First-principles data

* TaGa3 [I4/mmm]: MS2 (remark: doubtful: it includes the strain energy of another functional's geometry) heat of formation -0.3 eV atom⁻¹
* orthorhombic AgAuV2O4 [Ama2, #40]: PBE+U heat of formation -1.7 eV atom⁻¹
* trigonal Pb2CGe [P3m1, #156]: MACE-MPA-0 (machine-learned potential) heat of formation 0.9 eV atom⁻¹
* hexagonal CuCo [P-6m2, #187]: PBE heat of formation 0.1 eV atom⁻¹
* cubic mercurous bromide [Fm-3m, #225]: LDA heat of formation -0.4 eV atom⁻¹; vs lab value: Hg2Br2 (I4/mmm): formation enthalpy = -210 kJ/mol (298 K)
* rhombohedral ordered Ge0.2Si0.8C [R3m, #160]: LDA heat of formation 0.5 eV atom⁻¹
* orthorhombic BiPSe4 [Cmcm, #63]: PBEsol heat of formation -0.1 eV atom⁻¹
* tetragonal ordered SnHf0.5Zr0.5O3 [P4/mmm, #123]: vdW-DF-cx (remark: doubtful: it includes the strain energy of another functional's geometry) heat of formation -2.6 eV atom⁻¹
* trigonal ordered NbSnS1.5Se2.5 [P3m1, #156]: SevenNet-l3i5 (machine-learned potential) (remark: doubtful: it includes the strain energy of another functional's geometry) heat of formation -0.4 eV atom⁻¹
* orthorhombic ordered Hf0.25Ti0.75Si [Pmma, #51]: LDA heat of formation -0.6 eV atom⁻¹
* trigonal ordered Ga0.5Al0.5As0.5Sb0.5 [P3m1, #156]: PBE heat of formation -0.2 eV atom⁻¹
* tetragonal La2FeAlO6 [P4/mmm, #123]: RPBE (remark: doubtful: it includes the strain energy of another functional's geometry) heat of formation -2.5 eV atom⁻¹